Crystal & System & Method & Remark & Removal energy (at the easiest site found, with any ligands taken from the surface) [eV] \\
\hline
initially bare Rh(111), after adsorbing 5.4 Br per nm² & removal of one surface atom as RhBr3(g), 0.75 nm² cell & RPBE//r2SCAN+rVV10 & not checked against measurements; an upper bound; r2SCAN+rVV10's magnetism here may be an artefact & 5.51 \\
S/Nb(110) with 1.1 S atoms nm⁻² adsorbed on the originally clean surface & removal of one surface atom as Nb(g), 0.92 nm² cell & r2SCAN+rVV10 & not checked against measurements; an upper bound & 8.07 \\